Simulation summary

Task: estimate the r2SCAN result for an La atom dissolved interstitially in amorphous SiO2 (net charge +1, mean of the cells) (remark: a learned potential made the glass; an electronic state is unsure; a saddle is unconfirmed).
Answer: E_strain(TS) of the amorphous host, migration 7.45 eV